Computed values

Compound & Space group & Case & Functional & Remark & Result \\
\hline
FeSi-type RuSi & P2$_{1}$3 & Au interstitial ($\mathrm{Au_{i}}$) & r²SCAN & - & Bader charge of the Au atom (defect charge +1) -1.70 e; Bader charge of the Au atom (defect charge 0) -1.82 e; Bader charge of the Au atom (defect charge -1) -1.75 e \\
N diffusion along the coincidence interface of Rh(111) with N-terminated wurtzite AlN(000-1) & - & 4:3 heterointerface supercell, azimuthal angle 30°, misfit strain of -0.1% and -0.1% accommodated in AlN & r²SCAN & this method missed its lab check; an idealized interface & energy of the substitutional N above the most stable state of N there 0.00 eV; energy of the interstitial N above the most stable state of N there 0.24 eV \\
fragmentation of surface-bound SiClCH3 into CH3 and SiCl adsorbates on NiSi(010) (Ni and Si in the terminating layer, unit cell edges b < a < c) & - & - & harmonic transition-state theory on optB88-vdW//rev-vdW-DF2 & the same calculation in rev-vdW-DF2 missed its lab check on barriers & log10 of the forward rate constant in s⁻¹ (200 °C) 4.1; log10 of the forward rate constant in s⁻¹ (300 °C) 5.6; log10 of the forward rate constant in s⁻¹ (400 °C) 6.6; log10 of the backward rate constant in s⁻¹ (300 °C, per site at unit coverages) 3.6 \\
gaseous Pt(MeCp)HMe2⁻ & - & doublet, rearranged, anion of: hydridodimethyl(methylcyclopentadienyl)platinum & ωB97X-D3(BJ) & - & zero-point energy 5.159 eV \\